Hg(NH2)F [Pmma]; HSE06+D3; theoretical smallest valence-to-conduction band separation at the same k-point: 4.91 eV; crystallographic density D_x: 7.11 g/cc; energy relative to competing phases: 195 meV atom⁻¹
SSeSn2 [Pmc21]; HSE06; volume per atom: 26.7 Å^3/atom
Cu4KSr3 [P-6m2]; r²SCAN; heat of formation: -0.03 eV per atom
Ge4K3Pt [Pmmn]; r²SCAN+rVV10; net magnetization: 0.00 Bohr magnetons per atom